Computed values

TaWSi4 (Cmmm, #65), (010) slab, 15.9 Å thin film | DFT-PBEsol | density of states within about 0.2 eV of the Fermi level: 0.350 states/eV per atom
VNbCN (P3m1) | DFT-PBEsol | density of states within about 0.2 eV of the Fermi level: 0.647 states/eV per atom | mean Fermi velocity: 2.816 10⁵ m/s | shear modulus (Hill average): 177.6 GPa | Young's modulus (Hill average): 447.7 GPa | elastic constant C11: 534.6 GPa | elastic constant C12: 208.7 GPa
TaWS4 (Cm, #8), isolated sheet, N = 2 layers | DFT (LDA) | density of states within about 0.2 eV of the Fermi level: 0.313 states/eV per atom
CdSiCTe (R3m, #160) | DFT (LDA) | density of states within about 0.2 eV of the Fermi level: 0.179 states/eV per atom | mean Fermi velocity: 3.160 10⁵ m/s
LiAg2Cd (Fm-3m, #225), (110) slab, 11.7 Å thin film | DFT-PBE (remark: doubtful) | density of states within about 0.2 eV of the Fermi level: 0.340 states/eV per atom
WSiGe (Pmmn, #59), (010) slab, 12.0 Å thin film | DFT-PBE | density of states within about 0.2 eV of the Fermi level: 0.618 states/eV per atom
Ni3Sn2Bi2 (C2/m, #12), (110) slab, 3.9 Å thin film | DFT (LDA) | density of states within about 0.2 eV of the Fermi level: 0.707 states/eV per atom
WAs (I41md, #109) | DFT-PBEsol | density of states within about 0.2 eV of the Fermi level: 0.616 states/eV per atom | mean Fermi velocity: 4.190 10⁵ m/s
orthorhombic WP2, (010) slab, 5.6 Å thin film | DFT-PBE | density of states within about 0.2 eV of the Fermi level: 0.776 states/eV per atom
Fe4Co (C2/m, #12) | RPBE (remark: doubtful) | density of states within about 0.2 eV of the Fermi level: 1.632 states/eV per atom
TaVS5 (Pmm2, #25), isolated sheet, 1-layer slab | optB88-vdW | density of states within about 0.2 eV of the Fermi level: 0.275 states/eV per atom
rock-salt ZrN, (001) slab, 11.4 Å thin film | DFT (LDA) | density of states within about 0.2 eV of the Fermi level: 0.346 states/eV per atom
MnV (Pm-3m), (110) surface, 6.0 Å film | DFT-PBE (remark: doubtful) | density of states within about 0.2 eV of the Fermi level: 1.180 states/eV per atom
beta-Sn, (110) slab, 10.5 Å thin film | WC (remark: doubtful) | density of states within about 0.2 eV of the Fermi level: 0.641 states/eV per atom
RhPt (P4/mmm, #123), (110) slab, 5.8 Å thin film | DFT-PBE | density of states within about 0.2 eV of the Fermi level: 1.803 states/eV per atom
TaRu2Al (P4/mmm, #123), (110) slab, 4.4 Å thin film | DFT-r2SCAN | density of states within about 0.2 eV of the Fermi level: 0.873 states/eV per atom
PdPtSTe (R3m, #160), isolated sheet, 1-layer slab | rev-vdW-DF2 | density of states within about 0.2 eV of the Fermi level: 0.643 states/eV per atom
W2Mo (I4/mmm, #139), (001) slab, 4.7 Å thin film | optB88-vdW | density of states within about 0.2 eV of the Fermi level: 1.989 states/eV per atom
PtInGa (F-43m), (110) surface, 8.7 Å film | DFT-PBEsol | density of states within about 0.2 eV of the Fermi level: 0.397 states/eV per atom
VAu4 (I4/m, #87), (110) slab, 13.8 Å thin film | DFT-PBEsol | density of states within about 0.2 eV of the Fermi level: 1.002 states/eV per atom | spin polarisation near the Fermi level: 64.01 % | largest spin moment on one atom: 2.401 μB
Cu3Sn (Pmmn), (100) surface, 6.5 Å film | DFT (LDA) | density of states within about 0.2 eV of the Fermi level: 0.434 states/eV per atom
TaNb (Cmmm), (100) surface, 9.8 Å film | WC | density of states within about 0.2 eV of the Fermi level: 0.900 states/eV per atom
IrNiSi2 (Pmn21, #31), (100) slab, 5.2 Å thin film | DFT (LDA) | density of states within about 0.2 eV of the Fermi level: 0.452 states/eV per atom
YFe2Si2 (I4/mmm) | DFT-PBE | density of states within about 0.2 eV of the Fermi level: 0.884 states/eV per atom